the study of doping limits (r²SCAN, against HSE06's band edges) run on orthorhombic Zn2VN3 in #36 finished: n-type pinning energy below the CBM = -0.443 eV, p-type pinning level E_pin − E_VBM = 1.07 eV
r2SCAN run on LiAg16Cu7P8S32 in I-4 finished: cell volume per atom = 20 Å³/atom
r²SCAN+rVV10 run on (100) triclinic W3TeO12 surface in #1 (remark: from the mean of two faces 0.4 eV apart) finished: semilocal electron affinity χ = E_vac − EC = 6.97 eV, E_vac − E_VBM (semilocal DFT) = 9.42 eV
r2SCAN run on rhombohedral V15SbSi8O56 in #146 finished: formation enthalpy = -2.5 eV atom⁻¹
r2SCAN run on (110) B2 MgRh surface finished: work function φ = 4.3 eV
r2SCAN run on (170) orthorhombic TiNbB3 surface in #63 finished: work function φ = 4.6 eV
a search for hops corrected in HSE06 (with a learned potential, which alone relaxed some or all structures) run on rhombohedral Na2Pb3Br8 in #166, ion: Br, by: vacancy, directions: 1 (remark: here with no correction for the supercell's size) finished: HSE06 hybrid-functional diffusion barrier of bromine vacancies along the easiest route = 0.133 eV
r2SCAN run on La3Ga5SnO14 in P321, (02-21) surface finished: E_surf = 1.3 J/m²
r²SCAN+rVV10 run on tetragonal Sm2Au2Cd in #127 (remark: 4f moments left out) finished: magnetization M = 0.0 μ_B/atom
optB86b-vdW run on Pt17MoO36 in P-3m1 finished: volumetric mass density = 10.37 g cm⁻³, energy relative to competing phases = 97 meV/atom
r²SCAN+rVV10 run on (0001) trigonal GaSiS3 surface in #162 finished: E_surf = 0.1 J/m²
r²SCAN+rVV10 run on orthorhombic LiSr2Hg in #38 finished: formation enthalpy = -0.3 eV atom⁻¹
r²SCAN+rVV10 run on trigonal MnBr2 in #164 finished: formation enthalpy = -1.2 eV atom⁻¹; vs expt.: formation enthalpy -379.4 kJ/mol (298 K)
r2SCAN run on cubic Rb2LiYF6 in #225 finished: magnetization M = 0.0 μ_B/atom
r2SCAN run on (100) alpha-SrCN2 surface finished: E_vac − E_VBM = 4.8 eV
r2SCAN run on TiNbSbO6 in P-1 finished: cell volume per atom = 12 Å³/atom
r2SCAN run on tetragonal MnFe3Al4 in #123 finished: cell volume per atom = 13 Å³/atom
r²SCANh run on monoclinic Cu16Zn8Sn7GeS32 in #8 finished: cell volume per atom = 20 Å³/atom
r²SCAN+rVV10 run on hexagonal SrHg2 in #191 finished: magnetization M = 0.0 μ_B/atom
r2SCAN run on La2NiPtO6 in P21/c, (10-2) surface finished: E_surf = 1.5 J/m²
r²SCAN+U run on LiFeSi3O8 in P-1, (010) surface finished: E_surf = 0.9 J/m²
r2SCAN run on (210) tetragonal Zr3As surface in #86 finished: E_surf = 1.8 J/m²
r2SCAN run on K2NiF4-type La2NiO4, nonmagnetic calculation finished: volumetric mass density = 6.73 g cm⁻³, cohesive energy = 6.29 eV atom⁻¹, DOS at EF = 0.517 per eV per atom; vs expt.: La2NiO4 (Fmmm): density 7.02 g/cm³ (powder, 298 K, from literature cell parameters, X-ray density)
r2SCAN run on monoclinic TiNb2C2 in #15 finished: magnetization M = 0.0 μ_B/atom
r2SCAN run on (112) tetragonal PdBe3 surface in #139 (remark: on (112), O next to Be, H to Be and Pd) finished: DFT-r2SCAN energy of side-by-side H2O dissociation products = -2.35 eV
HSE06 run on rhombohedral Bi2SnTe4 in #166 finished: computed minimum direct band gap = 0.65 eV
r2SCAN run on (110) orthorhombic Nd5Ni6In11 surface in #65, nonmagnetic calculation finished: work function φ = 3.4 eV
r²SCAN+rVV10 run on rhombohedral InZr4Te8 in #166 finished: volumetric mass density = 5.87 g cm⁻³, energy relative to competing phases = 25 meV/atom, cohesive energy = 4.54 eV atom⁻¹, DOS at EF = 0.35 per eV per atom
RPBE run on naldrettite (Pd2Sb), (131) slab finished: energy of hydrogen adsorption with the revised Perdew–Burke–Ernzerhof (RPBE) functional = -0.31 eV, energy of oxygen adsorption with the revised Perdew–Burke–Ernzerhof (RPBE) functional = 1.64 eV, difference in energy of adsorption (H minus O) at the GGA-RPBE level = -1.95 eV
a learned potential, in random cells that it relaxed and DFT didn't run on monoclinic RbLiMgO2 in #12, pair: Li Mg finished: E_ord (MLIP energies, cells relaxed with the MLIP and not DFT) = 54 meV/atom
r2SCAN run on orthorhombic CsCo3O6 in #63 finished: cell volume per atom = 14 Å³/atom
the study of doping limits (r²SCAN+rVV10, against HSE06's band edges) run on Ag2CdGeTeSe3 in Cm finished: n-type pinning energy below the CBM = 0.13 eV, p-type pinning level E_pin − E_VBM = 0.05 eV